First-principles data

Hf7Ge3O20 (#88) by HSE => atomic volume 10.8 Å³/atom